Q: What does vdW-DF-cx give for PbAl2SnO6 (P-3m1, trigonal)?
A: The density of states N(E) averaged over approximately E_F ± 0.2 eV is 0.114 states/eV per atom.

Task: estimate the PBE result for ZrNbMo2 (P2/m, monoclinic).
Answer: density of states N(E) averaged over approximately E_F ± 0.2 eV 1.119 states/eV per atom

Task: estimate the PBEsol result for ZrNbO4 (P-4m2, tetragonal) (ε_biax = -0.75% in the (001) plane) (remark: doubtful: the average over energy may be far from the value at the Fermi level itself, and can even change the other way).
Answer: density of states N(E) averaged over approximately E_F ± 0.2 eV 0.638 states/eV per atom

Q: What does r2SCAN+rVV10 give for Ba2PbGeO6 (P4/mmm, tetragonal)?
A: The density of states N(E) averaged over approximately E_F ± 0.2 eV is 0.277 states/eV per atom.